First-principles data

rev-vdW-DF2 gives atomic Cu adsorbed on Al/Cu-terminated η2-CuAl(001) (axes b < c < a) a shortest bond from adsorbate Cu to surface Al of 2.45 Å and a shortest bond from adsorbate Cu to surface Cu of 2.50 Å.